## Ag2Cd [Immm], -1.2% biaxial strain in the (001) plane
GGA-PBE results
atomic volume: 18.7 Å³ per atom

## Mo7Ag [C2/m], +2% biaxial strain in the (001) plane
GGA-PBE results
calculated band gap: 0.00 eV